Calculated properties

With PET-OMat-S (machine-learned potential), we obtain for trigonal ordered Cd0.75Hg0.25Se0.5Te0.5 (P3m1, no. 156) a formation energy of -0.45 eV per atom.
With PET-OMAD-S (machine-learned potential), we obtain for monoclinic ordered AgAlSe1.5S0.5 (C2, no. 5) a formation energy of -0.61 eV per atom.
Calculations on MgHgS2 (I41/amd) with r²SCAN yield a formation energy of -0.83 eV per atom.
With SevenNet-l3i5 (machine-learned potential), we obtain for monoclinic MgGe4Se5 (C2/m, no. 12) a formation energy of -0.40 eV per atom.